DFT results

am-InGaZnO4, H atom (neighbours Zn at 1.72 Å (which has 3 O), In at 1.91 Å (4 O); nearest O at 2.51 and 2.58 Å) at an O vacancy holding one H (charge -1; as H on metal; the missing O was bonded to 3 In and 1 Zn; nearest metals In at 2.1 Å, Zn at 2.3 Å, In at 2.5 Å, In at 2.8 Å and Ga at 3.0 Å)
functional: LAK on r²SCAN geometries
remark: such values missed their lab check, which had only other elements; a learned potential made the glass; it may ionize in a larger cell; metals trap two of the electrons, and in HSE06 such forms are almost never as stable as charge +1; includes a lasting rearrangement of the glass
quadrupole coupling C_Q of ²H: 0.049 MHz
field-gradient asymmetry η: 0.54